With DFT-PBEsol, we obtain for RuCuAl4 (space group C2/m) an atomic volume of 13.8 Å^3/atom.